First-principles data

a vacuum-separated Hf0.5Zr0.5O2 (100) slab containing 3 cation planes and constructed from the tetragonal structure (space group P42/nmc) (indices based on a 3.6 × 3.6 × 5.2 Å unit cell, layered Hf/Zr ordering, bare surfaces) was studied in LDA on r²SCAN+rVV10 geometries (remark: not checked against measurements; the film left that phase as it relaxed, and what it became depends on the search), where its magnitude of the difference between its faces' vacuum levels equals 0.41 eV.
Within LDA on r²SCAN+rVV10 geometries, an unsupported (-111) nanosheet comprising 3 cationic layers of m-ZrO2 (P21/c) (4 H2O(ads) per side per cell, cell area 44 Å²) (remark: not checked against measurements; some molecules are loosely bound and turn easily; sensitive to the arrangement of H) is found to have a magnitude of the difference between its faces' vacuum levels of 0.04 eV.